crystal; symmetry; system; measured; theory; remark; enthalpy of formation [eV/atom]
MnRu4Sn3; I4/mmm, No. 139; -; -; r2SCAN; -; -0.14
4H-SiC; P63mc; started as P63mc; formation enthalpy = -66.6 kJ/mol (4H); LDA; -; -0.26
In2GaAlSe4; I-4, No. 82; -; -; LDA; doubtful: it includes the strain energy of another functional's geometry; -0.49
TaNb2Mo3; I4/mmm; I4/mmm order with 67% unlike pairs; -; r2SCAN; -; -0.15
ReWS2Se2; Pm, No. 6; -; -; r2SCAN; doubtful: it includes the strain energy of another functional's geometry; -0.58
Pb3Hg3SeTe5; Cm, No. 8; -; -; PBEsol; -; -0.16
Cd6Se5Te; P-3m1, No. 164; -; -; r2SCAN; -; -0.59
Pb2NaCuS2F2; P-4m2, No. 115; -; -; TM; doubtful: it includes the strain energy of another functional's geometry; -1.23
TaPt4SSe9; P3m1, No. 156; -; -; HSE06; doubtful: it includes the strain energy of another functional's geometry; -0.56
Ta3VAu2; P1, No. 1; -; -; HSE06; -; -0.07
PbSnZnSe3; I4mm, No. 107; -; -; PBEsol; -; -0.41
Li2PbSnS2Se2; P-421m; -; -; PBEsol; -; -0.78
WRu6Ti5; Cmmm, No. 65; -; -; LDA; doubtful: it includes the strain energy of another functional's geometry; -0.56
Ti3Ir2NiAl2Si; Amm2, No. 38; -; -; SevenNet-l3i5 (machine-learned potential); -; -0.86
LaRhSi2; Cmcm; -; -; PBEsol; -; -0.99
Co4PdMn; Cm; -; -; MACE-MPA-0 (machine-learned potential); -; 0.09